Formula, Space group, Case, Theory, Remark, Result
TiIr₃O₈, C2/m, +2.4% uniaxial strain parallel to [010], SevenNet-l3i5 (machine-learned potential), -, E(ε) − E(0) 5.828 meV per atom; uniaxial stress (tension positive) 7.397 GPa
HfZr₂TiO₈, C222, -1% uniaxial strain parallel to [100], r2SCAN meta-GGA, -, effective mass of electrons 0.95 m₀
BaBiO3, Pm-3m, -, GGA-PBEsol, -, formation energy -1.83 eV/atom
ScCu₂GaO₄, P312, +3% biaxial (0001) strain at constant perpendicular cell length, GGA-PBEsol, -, effective mass of electrons 0.60 m₀
MgNb₃, Pm3̄n, "(001) biaxial strain, ε = +2%", GGA-PBEsol, -, theoretical density 6.958 g/cc; ⟨dNN⟩ 2.625 Å; distance from niobium to the closest atom in its first coordination shell 2.525 Å; largest Nb–ligand distance in the first coordination shell 3.270 Å; strain perpendicular to the (001) plane -2.601 %
Si₃Ge₂Sn, P3m1, -, GGA-PBEsol, -, volume per atom 23.1 Å³ per atom
CaMoO₃, Cmcm, -, PET-OMat-S (machine-learned potential), doubtful: it relaxed to a cell whose proportions differ from the given one's by over 8%, lowest zone-center optical phonon frequency (negative if imaginary) -437.8 cm-1
GeSi2N4, Pm, -, r2SCAN+rVV10, -, theoretical Eg 4.38 eV